At the PBEsol level, a two-dimensional crystal of Br4CoPt shows a theoretical band gap E_g of 0.0 eV.